First-principles data

hexagonal Zr5CSb3 (#193), r2SCAN-optimized geometry by LAK + Boltzmann transport with a constant relaxation time (remark: the same calculation in r2SCAN missed its lab check on Hall coefficients for a constant mean free path) -> ordinary weak-field Hall coefficient at 295 K (negative if electron-like) (field along a) -4.39 ×10⁻¹⁰ m³/C, ordinary weak-field Hall coefficient at 295 K (negative if electron-like) (field along c) -24.2 ×10⁻¹⁰ m³/C, ordinary weak-field Hall coefficient at 295 K (negative if electron-like) (averaged over directions) -11.0 ×10⁻¹⁰ m³/C
cubic ScNi4Sn (#216), r2SCAN-optimized geometry by LAK + Boltzmann transport with a constant mean free path (remark: the same calculation in r2SCAN missed its lab check) -> ordinary weak-field Hall coefficient at 295 K (negative if electron-like) 1.68 ×10⁻¹⁰ m³/C
L12 NbZn3 by PBEsol + Boltzmann transport with electron-phonon scattering (remark: the same calculation in r2SCAN missed its lab check on Hall coefficients for a constant mean free path; may not be converged) -> ordinary weak-field Hall coefficient at 295 K (negative if electron-like) -0.019 ×10⁻¹⁰ m³/C
orthorhombic YNiAl4 (#63), relaxed using the r2SCAN functional, a the shortest axis and b the longest by PBEsol + Boltzmann transport with a constant relaxation time (remark: the same calculation in r2SCAN missed its lab check on Hall coefficients for a constant mean free path; so anisotropic that a polycrystal's value can lie far from the mean) -> ordinary weak-field Hall coefficient at 295 K (negative if electron-like) (field along a) 3.36 ×10⁻¹⁰ m³/C, ordinary weak-field Hall coefficient at 295 K (negative if electron-like) (field along b) 0.432 ×10⁻¹⁰ m³/C, ordinary weak-field Hall coefficient at 295 K (negative if electron-like) (field along c) 1.12 ×10⁻¹⁰ m³/C, ordinary weak-field Hall coefficient at 295 K (negative if electron-like) (averaged over directions) 1.64 ×10⁻¹⁰ m³/C
MoSi2-type Zr2Pd, r2SCAN-optimized geometry by HSE06 + Boltzmann transport with a constant relaxation time (remark: the same calculation in r2SCAN missed its lab check on Hall coefficients for a constant mean free path) -> ordinary weak-field Hall coefficient at 295 K (negative if electron-like) (field along a) 2.11 ×10⁻¹⁰ m³/C, ordinary weak-field Hall coefficient at 295 K (negative if electron-like) (field along c) -1.93 ×10⁻¹⁰ m³/C, ordinary weak-field Hall coefficient at 295 K (negative if electron-like) (averaged over directions) 0.765 ×10⁻¹⁰ m³/C
silver subfluoride (Ag2F) (#164), r2SCAN-optimized geometry by r²SCAN + SOC + Boltzmann transport with a constant mean free path (remark: the same calculation in r2SCAN missed its lab check; so anisotropic that a polycrystal's value can lie far from the mean) -> ordinary weak-field Hall coefficient at 295 K (negative if electron-like) (field along a) -1.58 ×10⁻¹⁰ m³/C, ordinary weak-field Hall coefficient at 295 K (negative if electron-like) (field along c) -2.72 ×10⁻¹⁰ m³/C, ordinary weak-field Hall coefficient at 295 K (negative if electron-like) (averaged over directions) -1.96 ×10⁻¹⁰ m³/C
monoclinic La5Ru2 (#15), relaxed using the r2SCAN functional, b the shortest axis and a the longest by LAK + Boltzmann transport with a constant relaxation time (remark: the same calculation in r2SCAN missed its lab check on Hall coefficients for a constant mean free path) -> ordinary weak-field Hall coefficient at 295 K (negative if electron-like) (averaged over directions) 0.526 ×10⁻¹⁰ m³/C
tetragonal TlCu2Se2 (#139), r2SCAN-optimized geometry by r²SCAN + Boltzmann transport with a constant relaxation time (remark: this method missed its lab check on Hall coefficients for a constant mean free path; so anisotropic that a polycrystal's value can lie far from the mean) -> ordinary weak-field Hall coefficient at 295 K (negative if electron-like) (field along a) 0.410 ×10⁻¹⁰ m³/C, ordinary weak-field Hall coefficient at 295 K (negative if electron-like) (field along c) 1.83 ×10⁻¹⁰ m³/C, ordinary weak-field Hall coefficient at 295 K (negative if electron-like) (averaged over directions) 0.884 ×10⁻¹⁰ m³/C